Simulation summary

Fm-3m Ag(100) on Fm-3m KH(100), fit 2 by r²SCAN+rVV10 with HSE06 band edges (remark: this method failed a lab check: a barrier's change between two metals on one substrate) -> Schottky barrier Φ_n 0.941 eV, Schottky barrier Φ_p 3.57 eV
hexagonal sodium arsenide (10-10) with a fcc thorium (110) overlayer, coincidence cell 2 by r²SCAN+rVV10 with HSE06 band edges (remark: this method failed a lab check: a barrier's change between two metals on one substrate) -> Schottky barrier Φ_n -0.330 eV, Schottky barrier Φ_p 1.05 eV
cubic gallium arsenide (110) with an α-Pt2Si (112) overlayer by r²SCAN+rVV10 with HSE06 band edges (remark: this method failed a lab check: a barrier's change between two metals on one substrate) -> Schottky barrier Φ_n 0.712 eV, Schottky barrier Φ_p 0.593 eV
hafnium oxide (−111) (baddeleyite type) covered by gallium (010) by r²SCAN+rVV10 with HSE06 band edges -> Schottky barrier Φ_n 1.98 eV
Pm-3m ScPt3(110) on Fm-3m RbBr(110) by r²SCAN+rVV10 with HSE06 band edges (remark: this method failed a lab check: a barrier's change between two metals on one substrate) -> Schottky barrier Φ_n 1.92 eV, Schottky barrier Φ_p 3.44 eV
silica (100) (rutile type) covered by tin (100) by r²SCAN+rVV10 with HSE06 band edges -> Schottky barrier Φ_n 2.05 eV
β-Zr2N2S (0001) with a hexagonal dysprosium (0001) overlayer by r²SCAN+rVV10 with HSE06 band edges (remark: this method failed a lab check: a barrier's change between two metals on one substrate; 4f levels left out) -> Schottky barrier Φ_n -0.251 eV, Schottky barrier Φ_p 1.68 eV
cubic gadolinium oxide (110) with a tetragonal titanium trialuminide (112) overlayer by r²SCAN+rVV10 with HSE06 band edges (remark: this method failed a lab check: a barrier's change between two metals on one substrate; 4f levels left out) -> Schottky barrier Φ_n 1.72 eV, Schottky barrier Φ_p 3.67 eV
Tm on GaSb(001) by r²SCAN with HSE06 band edges (remark: this method failed a lab check: a barrier's change between two contacts on one III–V crystal; this method failed a lab check: a barrier's change between two nitrides or other such compounds on Si or Ge; 4f levels left out) -> Schottky barrier Φ_n -0.0700 eV, Schottky barrier Φ_p 0.607 eV
iron/InGaP2 (110) by r²SCAN with HSE06 band edges (remark: this method failed a lab check: a barrier's change between two contacts on one III–V crystal; this method failed a lab check: a barrier's change between two nitrides or other such compounds on Si or Ge) -> Schottky barrier Φ_n 0.921 eV, Schottky barrier Φ_p 0.813 eV
rhodium germanide/silicon (110) by r²SCAN with HSE06 band edges -> Schottky barrier Φ_n 0.627 eV, Schottky barrier Φ_p 0.492 eV
P21/c Pt5Se4(001) on Fm-3m Na2Te(111) by r²SCAN+rVV10 with HSE06 band edges (remark: this method failed a lab check: a barrier's change between two metals on one substrate) -> Schottky barrier Φ_n 1.67 eV, Schottky barrier Φ_p 1.05 eV
TiO2-terminated cubic perovskite-type barium titanate (001) covered by silver (001) by r²SCAN+rVV10 with HSE06 band edges -> Schottky barrier Φ_n 0.0139 eV
monolayer molybdenum disulfide/cobalt disilicide (110) by r²SCAN+rVV10 with HSE06 band edges (remark: this method failed a lab check: a barrier's change between two contacts, against spectra) -> Schottky barrier Φ_n 0.553 eV, Schottky barrier Φ_p 1.53 eV
strontium monosilicide/silicon (110) by r²SCAN with HSE06 band edges -> Schottky barrier Φ_n 0.449 eV, Schottky barrier Φ_p 0.670 eV
monoclinic Ag2SiS3 (10-1) with a tetragonal tin (101) overlayer by r²SCAN+rVV10 with HSE06 band edges (remark: this method failed a lab check: a barrier's change between two metals on one substrate) -> Schottky barrier Φ_n 0.418 eV, Schottky barrier Φ_p 2.09 eV
tetragonal CZTSe (100) with a tetragonal Y2BiO2 (001) overlayer by r²SCAN+rVV10 with HSE06 band edges (remark: this method failed a lab check: a barrier's change between two metals on one substrate) -> Schottky barrier Φ_n 0.470 eV, Schottky barrier Φ_p 0.293 eV
Pmmn CuTe(001) on I-42d CaGeN2(100), fit 2 by r²SCAN+rVV10 with HSE06 band edges (remark: this method failed a lab check: a barrier's change between two metals on one substrate) -> Schottky barrier Φ_n 2.12 eV, Schottky barrier Φ_p 1.89 eV
orthorhombic perovskite-type sodium tantalate (120) covered by antimony (0001) by r²SCAN+rVV10 with HSE06 band edges -> Schottky barrier Φ_n 0.219 eV
trigonal GST (0001) with a hexagonal cobalt (0001) overlayer by r²SCAN+rVV10 with HSE06 band edges (remark: this method failed a lab check: a barrier's change between two metals on one substrate) -> Schottky barrier Φ_n -0.104 eV, Schottky barrier Φ_p 0.437 eV
Fm-3m Ir(111) on P63/mmc MoTe2(0001) by r²SCAN+rVV10 with HSE06 band edges (remark: this method failed a lab check: a barrier's change between two metals on one substrate) -> Schottky barrier Φ_n 0.444 eV, Schottky barrier Φ_p 0.765 eV
scheelite calcium tungstate (112) with an orthorhombic titanium monosilicide (001) overlayer by r²SCAN+rVV10 with HSE06 band edges (remark: this method failed a lab check: a barrier's change between two metals on one substrate) -> Schottky barrier Φ_n 0.944 eV, Schottky barrier Φ_p 4.64 eV
cobalt aluminide/cadmium telluride (110) by r²SCAN with HSE06 band edges (remark: this method failed a lab check: a barrier's change between two contacts on one III–V crystal; this method failed a lab check: a barrier's change between two nitrides or other such compounds on Si or Ge) -> Schottky barrier Φ_n 0.159 eV, Schottky barrier Φ_p 1.08 eV
rhombohedral KPrTe2 (10-11) with an orthorhombic chromium monoboride (010) overlayer, coincidence cell 2 by r²SCAN+rVV10 with HSE06 band edges (remark: this method failed a lab check: a barrier's change between two metals on one substrate; 4f levels left out) -> Schottky barrier Φ_n 0.523 eV, Schottky barrier Φ_p 1.08 eV
cubic zinc sulfide (110) with a tetragonal molybdenum disilicide (001) overlayer by r²SCAN+rVV10 with HSE06 band edges (remark: this method failed a lab check: a barrier's change between two metals on one substrate) -> Schottky barrier Φ_n 1.36 eV, Schottky barrier Φ_p 2.04 eV
trigonal gallium phosphate (0001) with a tetragonal Ta3B2 (110) overlayer by r²SCAN+rVV10 with HSE06 band edges (remark: this method failed a lab check: a barrier's change between two metals on one substrate) -> Schottky barrier Φ_n 1.77 eV, Schottky barrier Φ_p 4.95 eV
orthorhombic Ba2PdF6 (100) with a monoclinic CuAl (001) overlayer by r²SCAN+rVV10 with HSE06 band edges (remark: this method failed a lab check: a barrier's change between two metals on one substrate) -> Schottky barrier Φ_n 1.39 eV, Schottky barrier Φ_p 2.63 eV
Ti5Ge3/CdZnTe2 (110) by r²SCAN with HSE06 band edges (remark: this method failed a lab check: a barrier's change between two contacts on one III–V crystal; this method failed a lab check: a barrier's change between two nitrides or other such compounds on Si or Ge) -> Schottky barrier Φ_n 0.225 eV, Schottky barrier Φ_p 1.25 eV
Fm-3m Al(110) on Pbcn CaB2O4(001) by r²SCAN+rVV10 with HSE06 band edges (remark: this method failed a lab check: a barrier's change between two metals on one substrate) -> Schottky barrier Φ_n 2.19 eV, Schottky barrier Φ_p 5.03 eV
orthorhombic HfGeTe4 (010) with a fcc silver (110) overlayer by r²SCAN+rVV10 with HSE06 band edges (remark: this method failed a lab check: a barrier's change between two metals on one substrate) -> Schottky barrier Φ_n 0.624 eV, Schottky barrier Φ_p 0.0282 eV
orthorhombic perovskite-type lanthanum indate (100) covered by lead (111) by r²SCAN+rVV10 with HSE06 band edges -> Schottky barrier Φ_n 1.18 eV
cubic scandium fluoride (100) with a hexagonal Zr3Al3C5 (0001) overlayer by r²SCAN+rVV10 with HSE06 band edges (remark: this method failed a lab check: a barrier's change between two metals on one substrate) -> Schottky barrier Φ_n 1.75 eV, Schottky barrier Φ_p 7.04 eV